1. Nb2CrMn (space group Fm-3m), -2% uniaxial strain along [001]: DFT-PBEsol mean atomic volume 14.0 Å³/atom
2. cubic Be3ZnSe4 (space group P-43m), biaxially strained by +1.5% in the (110) plane: PBEsol on HSE06 bands + SOC one-third of the trace of the electron mobility tensor at 300 K 173.2 cm² V⁻¹ s⁻¹, average in-plane electron mobility at 300 K (strain plane) 184.6 cm² V⁻¹ s⁻¹, out-of-plane component of the electron mobility μ_n under in-plane strain (300 K) 150.4 cm² V⁻¹ s⁻¹, directionally averaged hole mobility at 300 K 137.7 cm² V⁻¹ s⁻¹, average hole mobility in the strained plane at 300 K 85.71 cm² V⁻¹ s⁻¹, μ_h (300 K, perpendicular to the strained plane) 241.6 cm² V⁻¹ s⁻¹
3. rhombohedral Hf2IrAl3 (space group R-3m): OFR2 mean atomic volume 16.4 Å³/atom
4. tetragonal Zn2GeSiN4 (space group I-42m): PET-OMat-S (machine-learned potential) lowest q = 0 optical phonon frequency ν_opt (minus sign if imaginary) 177.0 cm⁻¹
5. trigonal Ti6Al2N (space group P-3m1): hybrid DFT (HSE06) mean atomic volume 14.9 Å³/atom
6. MgCN2 (space group Pnma), at 3 GPa: hybrid DFT (HSE06) calculated E_gap 5.74 eV
7. orthorhombic KNaAu2Te2 (space group Amm2): DD-r²SCANH calculated lowest direct bandgap 3.175 eV
8. SrCa2Sb2 (space group P-3m1), on the lattice of SrCa2As2: r²SCAN+SOC calculated E_gap 1.39 eV